DFT results

With HSE06 on r2SCAN geometries, we obtain for an O atom (bonded to 2 In and 2 Ga; 3.16 Å from the defect) at an O vacancy holding one H (charge -1; as H on metal; the missing O was bonded to 1 In, 1 Ga and 2 Zn; nearest metals Ga at 1.7 Å, Zn at 2.0 Å, Zn at 2.4 Å, In at 3.1 Å and Ga at 3.2 Å) in amorphous-phase InGaZnO₄ (remark: such values missed their lab check; a learned potential made the glass; it may ionize in a larger cell; metals trap two of the electrons, and in HSE06 such forms are almost never as stable as charge +1) a ¹⁷O QCC (C_Q) of 2.94 MHz.